Crystal; Space group; System; Method; Remark; Isotropic hyperfine coupling constant a_iso for ¹¹⁵In [MHz]; Anisotropic ¹¹⁵In hyperfine interaction constant b (A∥ = a + 2b) [MHz]
c-indium(III) oxide; -; Ge-N pair (Ge_{In}–N_{O}), charge +1, spin 1/2, on the In site with 6 O at a mean 2.18 Å, about C1 symmetry, nucleus: In with 6 O at 2.12 to 2.29 Å, 4.06 Å from the atom with the most spin; PBEsol on HSE06 geometries; "this charge is never the stable one; the isotropic part lacks core polarization"; -12.9; 0.16
InGaZnO4; P2/m; Sn on Ga's site next to a vacancy of Zn, Ga and Zn ordered in rows, charge 0, spin 1/2, about C1 symmetry, nucleus: In with 6 O at 2.13 to 2.22 Å, 2.22 Å from the atom with the most spin, the higher in isotropic coupling's size of 2 such; DD-PBE0 on HSE06 geometries; "this charge is never the stable one; the isotropic part lacks core polarization"; -177; 1.64